Q: What does DD-RSH-CAM give for a W interstitial defect in Al3As4In [P-43m, no. 215] (ordered alloy) (remark: a lower state may be missing; spin-orbit coupling matters here, and is left out; less sure for a partly filled d or f shell; this method missed its lab check)?
A: The (+/2+) charge transition level above the VBM is 0.68 eV, the (+/2+) charge transition level below the CBM is 1.58 eV, the (0/+) charge transition level above the VBM is 1.18 eV and the (0/+) charge transition level below the CBM is 1.07 eV.

Q: What does r2SCAN+rVV10 with HSE06 band edges give for a Ti interstitial defect in rhombohedral bismuth telluride [R-3m, no. 166] (remark: a lower state may be missing; spin-orbit coupling matters here, and is left out; less sure for a partly filled d or f shell; a charge may not be stable; this method missed its lab check)?
A: The (3+/4+) charge transition level above the VBM is 0.09 eV and the (3+/4+) charge transition level below the CBM is 0.76 eV.

Task: estimate the DD-r2SCAN result for a Cr substitutional on La in hexagonal lanthanum oxide [P-3m1, no. 164] (N↑ − N↓ equivalent to 3 μB at q = 0 and 4 μB at q = -1).
Answer: (-/0) charge transition level above the VBM 3.45 eV and (-/0) charge transition level below the CBM 2.58 eV

Q: What does PBEsol on r2SCAN geometries give for Ag interstitial in a-ZrSiO4 (mean over the most stable site of each cell) (remark: not checked against measurements; a learned potential made the glass; a charge between them is left out, as it didn't stay on the guest)?
A: The (-/+) charge transition level above the VBM is 3.21 eV.

Q: What does rev-vdW-DF2 give for Hf on Se's site in free-standing monolayer 2H-MoSe2 (remark: such values missed their lab check)?
A: The (0/+) charge transition level above the VBM is -0.01 eV, the (0/+) charge transition level below the CBM is 1.50 eV and the CTL (+1/0) w.r.t. vacuum is -5.54 eV.

Task: estimate the PBEsol on r2SCAN geometries result for an extra Ta atom in amorphous Al2O3 (mean over cells' lowest sites) (remark: not checked against measurements; a learned potential made the glass).
Answer: (3+/4+) charge transition level above the VBM 1.64 eV and (2+/3+) charge transition level above the VBM 2.23 eV

Task: estimate the DD-RSH-CAM result for interstitial C in Al2SbAs [P-4m2] (an ordered alloy) (remark: a lower state may be missing; spin-orbit coupling matters here, and is left out; this method missed its lab check).
Answer: (0/+) charge transition level above the VBM 0.23 eV, (0/+) charge transition level below the CBM 1.20 eV, (-/0) charge transition level above the VBM 0.97 eV and (-/0) charge transition level below the CBM 0.45 eV

Q: What does DFT-HSE06 give for a Ti substitutional on Ge in GeSi3 [P-4m2, no. 115] (ordered alloy) (remark: less sure for a partly filled d or f shell; this method missed its lab check)?
A: The (-/0) charge transition level above the VBM is 0.78 eV and the (-/0) charge transition level below the CBM is 0.13 eV.

Q: What does DFT-HSE06 give for Zn at a substitutional site paired with a Fe interstitial defect in silicon (Si) (lowest formation energy configuration for each q)?
A: The (-/0) charge transition level above the VBM is 0.78 eV, the pressure coefficient of the (0/-1) transition level relative to the valence band maximum is -13 meV/GPa and the d(EC − ET)/dp, 0/-1 level is -5 meV/GPa.

Q: What does DFT-r2SCAN give for Ni on B's site in cubic BAs [F-43m] (in its lowest form at each charge) (remark: not checked against measurements)?
A: The (-/0) charge transition level above the VBM is 0.56 eV, the pressure coefficient of the (0/-1) transition level relative to the valence band maximum is 0 meV/GPa and the d(EC − ET)/dp, 0/-1 level is -7 meV/GPa.

Task: estimate the DFT-HSE06 result for a B interstitial defect in β-silicon nitride [P6_3/m, no. 176] (remark: a lower state may be missing; the guest may have taken a host atom's site; the host's gap may be too narrow; this method missed its lab check).
Answer: (0/+) charge transition level above the VBM 3.48 eV and (0/+) charge transition level below the CBM 2.28 eV

Task: estimate the DD-r2SCAN result for a Sn substitutional on Hf paired with a Sn substitutional on Hf in monoclinic hafnium oxide [P2_1/c, no. 14] (lowest formation energy configuration for each q) (remark: its two charges lie on unlike sites or axes; not checked against measurements).
Answer: (2-/0) charge transition level above the VBM 5.13 eV, pressure coefficient of the (0/-2) transition level relative to the valence band maximum 58 meV/GPa and d(EC − ET)/dp, 0/-2 level -50 meV/GPa

Q: What does r2SCAN with HSE06 band edges give for a Ti substitutional on In in AlInP2 [P-4m2, no. 115] (remark: less sure for a partly filled d or f shell; this method missed its lab check)?
A: The (0/+) charge transition level above the VBM is 0.96 eV, the (0/+) charge transition level below the CBM is 1.31 eV, the (-/0) charge transition level above the VBM is 1.85 eV and the (-/0) charge transition level below the CBM is 0.42 eV.

Q: What does DFT-r2SCAN give for an extra Ni atom in OSG (SiCOH) with a methyl group on every Si (mean over the most stable site of each cell) (remark: not checked against measurements; the glass is a bond-switching model)?
A: The (+/2+) charge transition level above the VBM is 0.72 eV, the (0/+) charge transition level above the VBM is 3.11 eV and the (-/0) charge transition level above the VBM is 4.97 eV.

Task: estimate the r2SCAN+rVV10 result for As on Ga's site in free-standing monolayer GaS (remark: such values missed their lab check).
Answer: (+/2+) charge transition level above the VBM -0.06 eV, (+/2+) charge transition level below the CBM 2.87 eV, CTL (+2/+1) w.r.t. vacuum -6.56 eV, (0/+) charge transition level above the VBM 0.57 eV, (0/+) charge transition level below the CBM 2.23 eV and CTL (+1/0) w.r.t. vacuum -5.92 eV

Q: What does DD-RSH-CAM give for an Ir substitutional on Si in zircon-type hafnium silicate (remark: spin-orbit coupling matters here, and is left out; less sure for a partly filled d or f shell)?
A: The (2-/-) charge transition level above the VBM is 6.08 eV, the (2-/-) charge transition level below the CBM is 2.82 eV, the (4-/2-) charge transition level above the VBM is 6.72 eV and the (4-/2-) charge transition level below the CBM is 2.18 eV.

Q: What does DFT-HSE06 give for the O vacancy in zircon-type ZrSiO4 (total spin moment of 1 μB in the -1 charge state and 0 μB in the -2 charge state, with a metastable structure in the -1 charge state) (remark: the spin is unsure)?
A: The (2-/-) charge transition level above the VBM is 5.92 eV and the (2-/-) charge transition level below the CBM is 0.54 eV.

Task: estimate the r2SCAN+rVV10 with HSE06 band edges result for Co on Ge's site in Ge4Se3S [P-1] (an ordered alloy, on the 2i site with 1 S + 2 Se neighbours at a mean 2.53 Å) (remark: less sure for a partly filled d or f shell; this method missed its lab check).
Answer: (-/0) charge transition level above the VBM 0.64 eV and (-/0) charge transition level below the CBM 0.82 eV

Q: What does DFT-HSE06 give for a Cl substitutional on O paired with a F interstitial defect in m-zirconia (lowest formation energy configuration for each q) (remark: not checked against measurements)?
A: The (0/2+) charge transition level above the VBM is 1.50 eV, the pressure coefficient of the (+2/0) transition level relative to the valence band maximum is -25 meV/GPa and the d(EC − ET)/dp, +2/0 level is 22 meV/GPa.

Task: estimate the G0W0 from r2SCAN + r2SCAN relaxation energies result for a vanadium substitutional on C in silicon carbodiimide nitride (Si2CN4) [Aea2, no. 41] (remark: less sure for a partly filled d or f shell; the host's gap may be too narrow; not converged with the cell's size; not checked against measurements).
Answer: (0/+) charge transition level above the VBM 2.94 eV, (-/0) charge transition level above the VBM 4.45 eV and (2-/-) charge transition level above the VBM 4.68 eV

Task: estimate the DD-RSH-CAM result for a Cr interstitial defect in Al7BN8 [Cm, no. 8] (ordered alloy) (remark: a lower state may be missing; less sure for a partly filled d or f shell; this method missed its lab check).
Answer: (+/3+) charge transition level above the VBM 2.76 eV, (+/3+) charge transition level below the CBM 3.13 eV, (0/+) charge transition level above the VBM 3.66 eV and (0/+) charge transition level below the CBM 2.23 eV

Q: What does DFT-HSE06 give for a F substitutional on C paired with a Ga substitutional on Si in 4H-silicon carbide [P6_3mc, no. 186] (lowest formation energy configuration for each q) (remark: not checked against measurements)?
A: The (0/2+) charge transition level above the VBM is 1.59 eV, the pressure coefficient of the (+2/0) transition level relative to the valence band maximum is 3 meV/GPa and the d(EC − ET)/dp, +2/0 level is -1 meV/GPa.

Q: What does DD-r2SCAN give for a F substitutional on O paired with a Sn substitutional on Si in alpha-quartz silica [P3_221, no. 154] (total spin moment of 1 μB in the 0 charge state and 0 μB in the -1 charge state, with a metastable structure in the -1 charge state) (remark: it has rearranged away from the named sites)?
A: The (-/0) charge transition level above the VBM is 6.38 eV and the (-/0) charge transition level below the CBM is 4.20 eV.

Task: estimate the DFT-HSE06 result for Nb on Mg's site in MgO [Fm-3m] (net spin 2 μB at charge +1 and 3 μB at charge 0).
Answer: (0/+) charge transition level above the VBM 4.66 eV and (0/+) charge transition level below the CBM 1.88 eV